Simulation summary

loss of one Cl atom from adsorbed Al(CH$_{3}$)$_{2}$Cl to the Mo(321) surface, leaving Al(CH$_{3}$)$_{2}$* and Cl*
functional: RPBE//rev-vdW-DF2
remark: this method puts whole depositions too far uphill
reaction energy (each species adsorbed separately): -0.96 eV

the reaction RuO(C6H6)* → Ru(C6H6)* + O* on Ru(0001)
functional: optB88-vdW//rev-vdW-DF2
remark: this method puts whole depositions too far uphill
reaction energy (each species adsorbed separately): -0.66 eV